Simulation summary

Formula, Space group, System, Theory, Remark, Result, measured
In2GaAsSb2, P3m1, "Sn substituting for Sb (next to 1 Ga and 3 In), 1 in 8", DFT-PBEsol, -, calculated gap between filled and empty levels 0.000 eV, -
CoNiAl2, "I4/mmm, tetragonal", -, DFT-PBE, without LO-TO splitting, top optical phonon 356 cm⁻¹, -
In2AlAs3 (100), "I-4m2, tetragonal", d_slab = 10.5 Å, HSEsol, -, ionization potential 5.42 eV, -
AlBN2, P3m1, "(11-20) surface, 5.7 Å film", DFT-PBEsol, -, calculated smallest direct gap 2.336 eV, -
zinc-blende InSb (110), "F-43m, cubic", d_slab = 14.1 Å, PBE+D3(BJ), doubtful: it includes the strain energy of another functional's geometry, surface energy 0.53 J/m², -
CoNiGeSi, Pmn21, "(010) surface, 10.7 Å film", AM05, -, work function 4.49 eV, -
cubic BaF2, Fm-3m, "(111) surface, 14.5 Å film", DFT-HSE06, -, calculated band gap 7.77 eV, "bulk BaF2 (fluorite, Fm-3m): band gap = 10.59 eV (low temperature)"
LaYO3, "P21/m, monoclinic", "neutral oxygen vacancy (next to 3 La and 1 Y), 30 atoms per supercell, pure elements as reference", RPBE, doubtful: it includes the strain energy of another functional's geometry, defect formation energy 6.29 eV, -